DFT results

## BaAu5 [P6/mmm]
r2SCAN results
formation energy per atom: -0.49 eV atom⁻¹

## Ti4Au3 [I4/mmm]
MACE-MPA-0 (machine-learned potential) results
remark: without LO-TO splitting
highest-frequency Γ mode without LO–TO splitting: 284 cm⁻¹

## NiCrSb2 [P63/mmc], on the lattice of NiWSb2
optB86b-vdW results
electronic DOS in a window of about ±0.2 eV centered on the Fermi energy: 0.688 states/eV per atom
near-EF spin polarization: -11.09 %
maximum local spin moment: 2.809 μB

## Li3SbO4 [P-43n]
MACE-MPA-0 (machine-learned potential) results
lowest optical phonon frequency at Γ (imaginary shown as negative): 102.5 cm⁻¹

## Au₂HgSiSe₄ [Pmn2₁]
r2SCANh results
lowest photon energy hν with α ≥ 10 μm⁻¹: 2.608 eV
589 nm reflectivity: 26.95 %
589 nm refractive index: 3.156
optical extinction coefficient at a wavelength of 589 nm: 0.096
193 nm refractive index: 1.995
optical extinction coefficient at a wavelength of 193 nm: 1.864

## copper thiochromite [P2/m]
PET-OMat-S (machine-learned potential) results
formation energy per atom: -0.55 eV atom⁻¹

## HZO [Pmmn]
AM05 results
theoretical min. direct gap: 4.130 eV

## GeSi₇ [I-42m]
GW (G0W0@PBE) results
theoretical min. direct gap: 1.158 eV

## Hf3TaS2Te5Se [Pm], -3% biaxial strain in the (010) plane
rVV10 results
mean atomic volume: 26.6 Å³/atom

## tetragonal WO3 [P4/ncc], +1.5% uniaxial strain along [001], other dimensions held
HSE06 results
lowest photon energy hν with α ≥ 10 μm⁻¹: 3.011 eV
589 nm refractive index: 2.656
193 nm refractive index: 1.744
optical extinction coefficient at a wavelength of 193 nm: 1.956
lab value: unstrained WO3 (P21/c): refractive index = 2.3

## HfTi4N5 [I4/mmm]
TM results
remark: doubtful: it includes the strain energy of another functional's geometry
formation energy per atom: -1.83 eV atom⁻¹

## Ba₂Zn₂AsSbF₂ [P4mm]
PET-MAD-S 1.6 (machine-learned potential) results
elastic stiffness constant C44: 32.14 GPa
VRH Poisson's ratio: 0.267
polycrystalline longitudinal sound velocity: 3.785 km/s
speed of sound (shear waves, polycrystal): 2.135 km/s
θD from the mean sound velocity: 249.5 K

## CoPd₃Sn₄ [P-3m1]
r2SCAN results
electronic DOS in a window of about ±0.2 eV centered on the Fermi energy: 0.481 states/eV per atom
G_Hill: 44.85 GPa
E_VRH: 119.9 GPa
elastic stiffness constant C11: 161.7 GPa
elastic stiffness constant C12: 109.5 GPa
elastic stiffness constant C13: 87.14 GPa

## CaMgSn2O6 [Pmn21], on the lattice of CaMgTi2O6
r2SCAN results
effective mass of electrons: 0.37 m_0

## indium(I) selenide [C2/m]
PBEsol results
unit-cell edge length a: 11.88 angstrom
lattice parameter b: 4.348 angstrom
cell length c: 7.961 angstrom
theoretical density: 6.511 g cm⁻³
average nearest-neighbor distance: 2.814 angstrom
conventional unit cell angle β: 130.1 degrees
lab value: In2Se (phase not stated): density = 6.17 g/cm³

## InAlP2 [P-4m2], at 2 GPa
GFN1-xTB (tight binding) results
mean atomic volume: 23.1 Å³/atom